DFT results

Calculations on a C atom (in CF2; bonded to 2 F, and to Cl and Si of the surface) of reacted CF2 (turned into CClF2 (with Cl from the slab, on Si)) on chlorine-passivated Si(111) surface with one Cl per outermost Si atom (surface concentration Γ = 0.87 nm⁻²) with r2SCAN ΔSCF on r2SCAN+rVV10 geometries (remark: not checked against measurements; other products may be lower) yield a C 1s chemical shift referenced to the carbon atom bonded to 2 F in the free CF2 molecule of -3.29 eV, a C 1s BE shift, initial-state part (reference: C bonded to 2 F in gas-phase CF2) of 0.82 eV and a core-hole screening part of the C 1s CLS relative to C coordinated to 2 F in an isolated CF2 molecule of -4.11 eV.

Calculations on a C atom (in C3H7O; bonded to 3 H and C; one of 2 alike) of reacted iPrOH (split into C3H7O (on Ta) and H (on Ta)) on bare θ-TaN(0001), ending in Ta (coverage 1.12 per nm²) with PBEsol ΔSCF on r2SCAN+rVV10 geometries (remark: not checked against measurements; the surface is metastable, as it has a lower form; other products may be lower) yield a core-level C 1s binding-energy shift (relative to C bonded to 3 H and C in gaseous iPrOH, a mean over 2 such atoms, after adding the adsorbate-free surface's work function) of -0.73 eV.

Calculations on a Mg–Be defect pair (Mg_Si–Be_Si) in 4H-SiC (4H polytype, charge -2, on the Si site with 4 C at 1.88 to 1.89 Å, atom: C with 1 Be at 1.77 Å, 2 Si at 1.84 to 1.85 Å and 1 Mg at 2.18 Å, 1.8 Å from the defect) with PBEsol ΔSCF on r2SCAN geometries (remark: such values missed their lab check; the ground state's spin is unsure; less sure, as charge may have moved towards the hole) yield a C 1s core-level shift relative to the same site in the perfect crystal of -1.62 eV and a C 1s core-level binding energy shift relative to the average over C sites in the perfect crystal of -1.65 eV.

With r2SCAN ΔSCF on r2SCAN+rVV10 geometries, we obtain for a C atom (bonded to 3 H and C; C-C 1.54 Å) of intact adsorbed AlEt3 on (0001) surface of β-Si3N4 with OH and NH coverages of 6.0 and 6.0 nm⁻² (surface concentration Γ = 0.67 nm⁻²) (remark: not checked against measurements; the surface is metastable, as it has a lower form) a ΔBE(C 1s) vs. C bonded to 3 H and C in AlEt3(g) of -1.17 eV, a C 1s initial-state shift with respect to C bound to 3 H and C in the gas-phase AlEt3 molecule of -0.28 eV and a ΔEFS(C 1s) relative to C bonded to 3 H and C in gaseous Al(C2H5)3 of -0.89 eV.

Calculations on a C atom (bonded to H, 2 C and O) of intact adsorbed iPrOH on clean Ta(110) surface (surface concentration Γ = 0.81 nm⁻²) with RPBE ΔSCF on r2SCAN+rVV10 geometries (remark: not checked against measurements; at best metastable, as a reacted form is lower) yield a core-level C 1s binding-energy shift (relative to C bonded to H, O and 2 C in gaseous iPrOH, after adding the adsorbate-free surface's work function) of -0.93 eV.

Calculations on a C atom (in a molecule with no bond to the surface; bonded to 3 H and S) of intact adsorbed MeSO3H on (101) surface of α-cristobalite SiO2 bearing 2.4 trimethylsiloxy and 2.4 OH groups per square nanometer (surface concentration Γ = 0.61 nm⁻²) with PBEsol ΔSCF on r2SCAN+rVV10 geometries (remark: not checked against measurements; one of several forms of this termination) yield a C 1s CLS (ref.: C bonded to 3 H and S in MeSO3H gas) of -1.28 eV.

Calculations on a C atom (bonded to 2 O and C, and to O of the surface) of intact adsorbed CF3COOH on clean monoclinic ZrO2(-111) surface (surface concentration Γ = 0.75 nm⁻²) with r2SCAN ΔSCF on r2SCAN+rVV10 geometries (remark: not checked against measurements; at best metastable, as a reacted form is lower; a bond of the surface opens) yield a chemical shift ΔEb of the carbon 1s binding energy relative to carbon bonded to 2 oxygen atoms and to carbon in CF3COOH vapour of -1.77 eV, a C 1s BE shift due to initial-state effects (ref. C bound to 2 O and C in CF3COOH vapour) of 0.37 eV and a core-hole screening contribution to the C 1s binding energy shift with respect to C bound to 2 O and another C in gaseous CF3COOH of -2.14 eV.

With r2SCAN ΔSCF on r2SCAN+rVV10 geometries, we obtain for a C atom (bonded to H, 2 C and Ru, and to Ru of the surface; one of 2 alike) of intact adsorbed Ru(EtCp)2 on clean Ru(0001) surface (surface concentration Γ = 0.99 nm⁻²) (remark: not checked against measurements; at best metastable, as a reacted form is lower) a core-level C 1s binding-energy shift (relative to C bonded to H, 2 C and Ru in gaseous Ru(EtCp)2, a mean over 2 such atoms, after adding the adsorbate-free surface's work function) of 0.13 eV, an initial-state part of the C 1s shift (relative to C bonded to H, 2 C and Ru in gaseous Ru(EtCp)2, a mean over 2 such atoms, after adding the adsorbate-free surface's work function) of 2.31 eV and a final-state (screening) part of the C 1s shift (relative to C bonded to H, 2 C and Ru in gaseous Ru(EtCp)2, a mean over 2 such atoms, after adding the adsorbate-free surface's work function) of -2.18 eV.

With PBEsol ΔSCF on r2SCAN+rVV10 geometries, we obtain for a C atom (in C4H12N2Si; bonded to 3 H and N; one of 4 alike) of reacted SiH2(NMe2)2 (split into C4H12N2Si (on Ir and O), H (on O) and H (on Ir)) on p(2×2)-O/Ir(111) (0.25 ML, fcc hollow) (surface concentration Γ = 0.98 nm⁻²) (remark: not checked against measurements; other products may be lower; the hole is probably overscreened in this small cell) a core-level C 1s binding-energy shift (relative to C bonded to 3 H and N in gaseous SiH2(NMe2)2, after adding the adsorbate-free surface's work function) of 0.32 eV.

Calculations on a C atom (bonded to O and 2 Co; one of 2 alike) of intact adsorbed Co2(CO)8 on bare Cu(111) (coverage 1.14 per nm²) with RPBE ΔSCF on r2SCAN+rVV10 geometries (remark: not checked against measurements; at best metastable, as a reacted form is lower) yield a ΔBE(C 1s) vs. C bonded to O and 2 Co in Co2(CO)8(g) (adsorbate-free surface work function added) of -2.60 eV.

With r2SCAN ΔSCF on r2SCAN+rVV10 geometries, we obtain for a C atom (in C5HF6O2; bonded to O and 2 C; one of 2 alike) of reacted hexafluoroacetylacetone (enol) (split into C5HF6O2 (on Ti) and H (on O)) on bare rutile TiO2(110) (coverage 0.87 per nm²) (remark: not checked against measurements; other products may be lower) a core-level C 1s binding-energy shift (relative to C bonded to O and 2 C in gaseous Hhfac, a mean over 2 such atoms) of -1.20 eV, an initial-state part of the C 1s shift (relative to C bonded to O and 2 C in gaseous Hhfac, a mean over 2 such atoms) of 0.50 eV and a final-state (screening) part of the C 1s shift (relative to C bonded to O and 2 C in gaseous Hhfac, a mean over 2 such atoms) of -1.70 eV.

Calculations on a C atom (bonded to O and 2 C, and to Pt of the surface; C-O 1.34 Å, C-C 1.43 to 1.53 Å, C-surface Pt 2.24 Å) of intact adsorbed hexafluoroacetylacetone (enol) on clean Pt(111) surface (surface concentration Γ = 0.94 nm⁻²) with RPBE ΔSCF on r2SCAN+rVV10 geometries (remark: not checked against measurements) yield a core-level C 1s binding-energy shift (relative to C bonded to O and 2 C in gaseous Hhfac, 1.31, 1.36 and 1.52 Å from its heavy neighbours, after adding the adsorbate-free surface's work function) of -2.58 eV.

Calculations on a C atom (in C2H6Al; bonded to 3 H and Al; one of 2 alike) of the adsorbed product of the step O-H* + AlMe3 → O-AlMe2* + CH4 on GaAs (110) face with all top gallium sites singly occupied by OH and all top arsenic sites singly occupied by hydrogen (surface concentration Γ = 0.74 nm⁻²) with HSE06 ΔSCF on r2SCAN+rVV10 geometries (remark: not checked against measurements; the surface is metastable, as it has a lower form; the product may have lower forms) yield a chemical shift of the carbon 1s binding energy relative to carbon bound to 3 H and Al in vapour-phase trimethylaluminium of -1.93 eV.

Calculations on a C atom (bonded to H and 2 O, and to Al of the surface) of intact adsorbed HCOOH on clean Al(111) surface (surface concentration Γ = 0.91 nm⁻²) with PBEsol ΔSCF on r2SCAN+rVV10 geometries (remark: not checked against measurements) yield a ΔBE(C 1s) vs. C bonded to H and 2 O in HCOOH(g) (adsorbate-free surface work function added) of -4.98 eV.

With r2SCAN ΔSCF on r2SCAN+rVV10 geometries, we obtain for a C atom (bonded to H, O and 2 C; C-O 1.41 Å, C-C 1.52 Å) of intact adsorbed Ti(OiPr)4 on hydroxylated α-Al2O3(0001), with 15.3 bridging OH per nm² (coverage 0.73 per nm²) (remark: not checked against measurements) a core-level C 1s binding-energy shift (relative to C bonded to H, O and 2 C in gaseous Ti(OiPr)4) of -0.17 eV.

With HSE06 ΔSCF on r2SCAN+rVV10 geometries, we obtain for a C atom (in C4F6; bonded to 2 F and C, and to Si of the surface) of reacted hexafluorobutadiene (inserted into a surface Ge-Si bond) on Si0.5Ge0.5(100) passivated with OH on the Si end and H on the Ge end of every dimer, switching sides from one dimer to the next in the row (surface concentration Γ = 0.82 nm⁻²) (remark: not checked against measurements; one random arrangement of the alloy; other products may be lower) a chemical shift ΔEb of the carbon 1s binding energy relative to carbon bonded to 2 fluorine atoms and to carbon in C4F6 vapour of -2.94 eV.

Calculations on a C atom (in C2H5; bonded to 3 H and C) of reacted AlEt3 (split into C4H10Al (on Hf and O) and C2H5 (on Hf)) on clean monoclinic HfO2(001) surface (surface concentration Γ = 0.95 nm⁻²) with PBEsol ΔSCF on r2SCAN+rVV10 geometries (remark: not checked against measurements; the surface is metastable, as it has a lower form; other products may be lower) yield a ΔBE(C 1s) vs. C bonded to 3 H and C in AlEt3(g) of -0.78 eV.

With r2SCAN ΔSCF on r2SCAN+rVV10 geometries, we obtain for a C atom (bonded to H, 2 C and Zr; one of 5 alike) of intact adsorbed ZrCp(NMe2)3 on bare Pnma-NiSi(010) (shortest cell edge along b) (surface concentration Γ = 0.44 nm⁻²) (remark: not checked against measurements; the thin slab distorts; the surface is metastable, as it has a lower form; partly dissociated, with a bond stretched by over 18%; a charge-transfer final state, so the main line may lie higher) a core-level C 1s binding-energy shift (relative to C bonded to H, 2 C and Zr in gaseous ZrCp(NMe2)3, after adding the adsorbate-free surface's work function) of -0.26 eV and a final-state (screening) part of the C 1s shift (relative to C bonded to H, 2 C and Zr in gaseous ZrCp(NMe2)3, after adding the adsorbate-free surface's work function) of -1.73 eV.

With r2SCAN ΔSCF on r2SCAN+rVV10 geometries, we obtain for a C atom (bonded to 3 H and Al; C-Al 1.97 Å) of intact adsorbed AlMe3 on AlN (10-10) face with all top aluminum sites singly occupied by NH2 and all top nitrogen sites singly occupied by hydrogen (surface concentration Γ = 1.08 nm⁻²) (remark: not checked against measurements) a chemical shift of the carbon 1s binding energy relative to carbon bound to 3 H and Al in vapour-phase trimethylaluminium of -2.41 eV, an initial-state contribution to ΔEB(C 1s), referenced to the C site with one Al and 3 H neighbors in Al(CH3)3(g) of -1.51 eV and a relaxation part of the C 1s core-level binding-energy shift relative to C with 3 H and Al neighbors in isolated gas-phase trimethylaluminum of -0.90 eV.

With RPBE ΔSCF on r2SCAN+rVV10 geometries, we obtain for a C atom (bonded to H, 2 C and Mg; one of 3 alike) of intact adsorbed MgCp2 on clean Co(0001) surface (surface concentration Γ = 1.19 nm⁻²) (remark: not checked against measurements; partly dissociated, with a bond stretched by over 18%; at best metastable, as a reacted form is lower) a core-level C 1s binding-energy shift (relative to C bonded to H, 2 C and Mg in gaseous MgCp2, after adding the adsorbate-free surface's work function) of -0.78 eV.

With PBEsol ΔSCF on r2SCAN+rVV10 geometries, we obtain for a C atom (bonded to 3 H and C) of intact adsorbed Si(nPr)(OMe)3 on clean Mo(110) surface (surface concentration Γ = 0.65 nm⁻²) (remark: not checked against measurements; at best metastable, as a reacted form is lower; a charge-transfer final state, so the main line may lie higher) a core-level C 1s binding-energy shift (relative to C bonded to 3 H and C in gaseous Si(nPr)(OMe)3, after adding the adsorbate-free surface's work function) of 0.72 eV.

Calculations on a C atom (bonded to H and 2 C; one of 2 alike) of gaseous cyclohexene (isolated molecule) with all-electron r2SCAN ΔSCF on r2SCAN+rVV10 geometries yield a C 1s chemical shift referenced to the carbon atom bonded to 4 H in the free CH4 molecule of -0.86 eV.

Calculations on a C atom (in C6H18N3Sn; bonded to 3 H and N; one of 6 alike) of the adsorbed product of the step O-H* + Sn(NMe2)4 → O-Sn(NMe2)3* + HNMe2 on Ge(100)-(2×1) with every dimer capped by one OH and one H, the OH groups aligned on one side of the row (surface concentration Γ = 0.78 nm⁻²) with HSE06 ΔSCF on r2SCAN+rVV10 geometries (remark: not checked against measurements; the product may have lower forms) yield a C 1s core-level shift relative to C bonded to 3 H and N in gas-phase Sn(NMe2)4 of -0.65 eV.

With HSE06 ΔSCF on r2SCAN geometries, we obtain for a C–Be defect pair (C_B–Be_B) in h-BN (#194) (at the measured lattice, charge 0, atom: C with 3 N at 1.33 to 1.39 Å, part of the defect) (remark: such values missed their lab check) a C 1s core-level binding energy shift relative to substitutional C on the N site in charge state -1 of 9.29 eV.